- Ga3AsSb2 (Pmm2, no. 25): DFT-r2SCAN lowest optical phonon at the zone centre (negative if imaginary) 47.57 cm⁻¹, mean lattice thermal conductivity at 300 K 19.87 W/(m K), mean lattice thermal conductivity at 300 K with a single isotope of each element 20.22 W/(m K)
- In4GaN5 (R-3m, no. 166): DFT-PBEsol lowest optical phonon at the zone centre (negative if imaginary) 73.01 cm⁻¹